| Compound | Symmetry | System | Functional | Remark | Surface energy per unit area [J/m²] |
|---|---|---|---|---|---|
| CaAu2GaAl | I-4m2 | (100) surface, 4.1 Å film | PBEsol | - | 1.12 |
| tetragonal InTl₄Br₅(100) surface | #87 | film 10.3 angstroms in thickness | LDA | doubtful: it includes the strain energy of another functional's geometry | 0.17 |
| monoclinic W₂P₃(100) surface | #12 | film 10.4 angstroms in thickness | r²SCAN | - | 1.11 |
| Ag2SnTe3 | Cmc21 | (110) surface, 13.5 Å film | PBEsol | - | 0.26 |
| rhombohedral CuAgCo₂(112̄0) surface | #160 | film 7.8 angstroms in thickness | PBEsol | - | 1.73 |
| tetragonal TaCrC₂(110) surface | #123 | film 4.3 angstroms in thickness | LDA | doubtful: it includes the strain energy of another functional's geometry | 1.77 |
| orthorhombic Sc₃GeTe₂(001) surface | #70 | film 12.0 angstroms in thickness | r2SCAN+SOC | doubtful: it includes the strain energy of another functional's geometry | 1.40 |
| monoclinic Zn₂SnMgO₄(010) surface | #8 | film 5.0 angstroms in thickness | HSE06 | doubtful: it includes the strain energy of another functional's geometry | 0.50 |
| tetragonal PdFeP(100) surface | #129 | film 7.2 angstroms in thickness | PBEsol | - | 1.90 |
| tetragonal Mo₃Ti₅(110) surface | #123 | film 11.2 angstroms in thickness | EAM (force field) | - | 1.61 |
| trigonal MnLiKCl₆(112̄0) surface | #149 | film 12.5 angstroms in thickness | PBEsol | - | 0.28 |
| tetragonal Ni₃PtFe₃(100) surface | #107 | film 6.4 angstroms in thickness | r²SCAN | doubtful: the cell's symmetry or starting geometry may have kept it from a lower structure | 2.27 |
| CaZn2Al2 | P4/nmm | (110) surface, 4.1 Å film | OFR2 | doubtful: it includes the strain energy of another functional's geometry | 1.04 |
| tetragonal ScSbSe(110) surface | #129 | film 5.4 angstroms in thickness | SCAN+rVV10 | doubtful: it includes the strain energy of another functional's geometry | 0.62 |
| LaLuO3 | P3m1 | (11-20) surface, 7.5 Å film | PET-OMat-S+D3(BJ) (machine-learned potential) | - | 1.28 |
| tetragonal Sc₂AsSb(110) surface | #123 | film 11.2 angstroms in thickness | WC | doubtful: it includes the strain energy of another functional's geometry | 0.65 |
| orthorhombic BiScO₃(001) surface | #62 | film 11.1 angstroms in thickness | HSE06 | - | 0.83 |
| trigonal Al₂Cu₃NiHf₂(112̄0) surface | #156 | film 4.1 angstroms in thickness | vdW-DF | doubtful: it includes the strain energy of another functional's geometry | 1.75 |
| trigonal MoNbCr₂N₄(112̄0) surface | #156 | film 7.0 angstroms in thickness | HSE06 | doubtful: it includes the strain energy of another functional's geometry | 2.57 |
| orthorhombic AlLu₂LaO₆(010) surface | #31 | film 11.1 angstroms in thickness | PBEsol | - | 0.81 |
| tetragonal La₂H₅(110) surface | #141 | film 3.9 angstroms in thickness | PBEsol | - | 0.86 |
| hexagonal InCa₃O(112̄0) surface | #194 | film 10.2 angstroms in thickness | HISS | doubtful: it includes the strain energy of another functional's geometry | 0.91 |
| tetragonal Al₅W₂(100) surface | #127 | film 13.7 angstroms in thickness | WC | doubtful: it includes the strain energy of another functional's geometry | 2.22 |
| tetragonal BiTi₂Zr₂Sb(100) surface | #107 | film 4.0 angstroms in thickness | PET-MAD-S 1.6 (machine-learned potential) | - | 1.57 |